| Crystal | Symmetry | measured | Functional | Result |
|---|---|---|---|---|
| potassium sulfide | Fm-3m, #225 | a = 7.406 Å (anti-fluorite, 298 K) | r²SCAN | a-axis lattice constant 7.401 angstrom |
| CdEuGeSe4 | Ama2, #40 | - | r2SCAN+D4 | atomic volume 27.0 Å³/atom |
| rock-salt uranium monoxide | - | - | HSEsol | calculated energy band gap 0.00 eV |
| α-alane (aluminum hydride) | - | a = 4.449, c = 11.804 Å (α) | revPBE | a-axis lattice constant 4.619 angstrom; cell length c 11.903 angstrom |